Calculated properties

HSE06-D3(BJ) on r²SCAN+rVV10 geometries run on ML HfSe₂ atop polar ML CuBiP₂Se₆, √3×√3/1×1 supercell, twist angle 30°, polar layer strained to match, its polarization pointing toward HfSe₂, which is on its Cu side (remark: not checked against measurements) finished: electrostatic potential step ΔV (upper minus lower vacuum) = 0.237 V
rev-vdW-DF2 run on single HfSe₂ sheet on a polar monolayer In₂Te₃ substrate of the α-In₂Se₃ structure type, 2×2/√3×√3 stacking, 30° rotation, mismatch taken up by the polar layer, its dipole and fourfold-coordinated side facing HfSe₂ (remark: not checked against measurements; rough, as the gap is nearly or fully closed) finished: electrostatic potential step ΔV (upper minus lower vacuum) = 0.387 V
DFT-LDA run on an α-In2Se3-type monolayer of AlGaSe2Te (Se-Al-Te-Ga-Se from the bottom), the polar form is the one with its fourfold metal below, in the reversed form with its fourfold metal above, on the polar form's lattice (remark: not checked against measurements; the polar form is unstable) finished: electrostatic potential step ΔV (upper minus lower vacuum) = 1.305 V